Formula  Case  Functional  Remark  Mean number of Si neighbours of Zr  Mean number of Zr neighbours of Zr
amorphous-phase Zr41Si11N48  NM calculation, pair cutoffs ri + rj + 0.45 Å from covalent radii  r2SCAN  a learned potential made the glass  1.38  8.83